Computed values

With r2SCAN+U, we obtain for Ag2CoScF7 (#74) a separation of the two highest valence bands in the VBM spin channel of 0.07 eV.
Calculations on Sr2In2Bi2P (#12) with r2SCAN+rVV10 yield an ωp of 4.37 eV, an rms electron group velocity at EF of 9.08 ×10⁵ m/s, a ρ0 × λ of 24.6 ×10⁻¹⁶ Ω m², a ħω_p,min of 1.10 eV, a maximum plasma energy ħω_p of 5.49 eV and a resistivity × MFP along the best axis of 16.0 ×10⁻¹⁶ Ω m².
Calculations on CuTiTe2 (#11) with r2SCAN yield an avg. Bader vol. (Cu) of 14.8 Å^3, an avg. Bader vol. (Ti) of 11.8 Å^3 and an avg. Bader vol. (Te) of 33.7 Å^3.
Calculations on RbMnCmWO6 (#4) with r2SCAN+U yield an avg. Bader vol. (Rb) of 24.1 Å^3, an avg. Bader vol. (Mn) of 12.0 Å^3, a mean Bader volume per curium atom of 16.2 Å^3, an avg. Bader vol. (W) of 8.8 Å^3 and an avg. Bader vol. (O) of 13.7 Å^3.